First-principles data

Sr3Ru2O7 (I4/mmm) | r2SCAN+rVV10 | density of states within about 0.4 eV of the Fermi level: 0.260 states/eV per atom | spin polarisation near the Fermi level: -79.17 % | largest spin moment on one atom: 1.454 μB